{"compound": "In5GaSe6", "system": "two-dimensional structure, in-plane ε_xx = ε_yy = +4.8%", "method": "PBE", "electron affinity χ [eV]": 5.04}
{"compound": "PbZnS2", "space_group": "R-3m", "method": "HSEsol", "calculated direct gap E_g,dir [eV]": 1.433}
{"compound": "EuCuAl", "space_group": "Amm2", "method": "PBE+U", "largest on-site spin moment [μ_B]": 6.770}
{"compound": "TiZrNTe2", "system": "two-dimensional structure", "method": "PBEsol", "lattice constant a [angstrom]": 3.359, "⟨d_NN⟩ [angstrom]": 2.468, "vertical distance between the top and bottom atoms [angstrom]": 6.370, "minimum distance from Te to its nearest neighbors [angstrom]": 2.791, "first-shell Te bond distance (max.) [angstrom]": 2.932}
{"compound": "GeSi2O6", "space_group": "C2", "system": "+2.4% uniaxial strain along [001], other dimensions held", "method": "PBEsol", "⟨d_NN⟩ [angstrom]": 1.640, "minimum distance from Si to its nearest neighbors [angstrom]": 1.623, "first-shell Si bond distance (max.) [angstrom]": 1.632}
{"compound": "Hf3TiAl2C2", "space_group": "P3m1", "method": "r2SCAN", "calculated band gap E_g [eV]": 0.00}
{"compound": "cubic perovskite SrTiO3", "system": "input space group Pmmm, No. 47", "method": "SevenNet-l3i5 (machine-learned potential)", "energy relative to the P4mm phase [meV per atom]": 1.18}
{"compound": "Ge2InScTe5", "space_group": "P3m1", "method": "PBE", "N(E) within ~0.2 eV of E_F [states/eV per atom]": 0.417}
{"compound": "Ga2Al5As7", "space_group": "C2", "system": "C2 order with 48% unlike pairs", "method": "PBEsol", "mean atomic volume [Å3/atom]": 23.0}
{"compound": "PtCoGeSi", "space_group": "Pmn21", "method": "r2SCAN+rVV10", "remark": "doubtful: it includes the strain energy of another functional's geometry", "heat of formation [eV/atom]": -0.43}
{"compound": "ZnSnS3", "space_group": "R-3", "method": "PET-OMat-S+D3(BJ) (machine-learned potential)", "heat of formation [eV/atom]": -0.58}
{"compound": "GeSc2Se2Te2", "space_group": "I-4m2", "method": "r2SCAN", "lattice constant a [angstrom]": 5.672, "unit-cell parameter c [angstrom]": 11.58, "theoretical density [g/cm³]": 5.133, "⟨d_NN⟩ [angstrom]": 2.797, "minimum distance from Se to its nearest neighbors [angstrom]": 2.743, "first-shell Se bond distance (max.) [angstrom]": 2.840}